Al₃In₄As₄P₃ [R3m], at a pressure of 3 GPa / r²SCAN (remark: doubtful) / electron effective mass: 0.37 electron masses
PbCd3SeTe3 [Pmm2], +1% biaxial strain in the (001) plane, other dimensions held / HLE17 / electron effective mass: 0.48 electron masses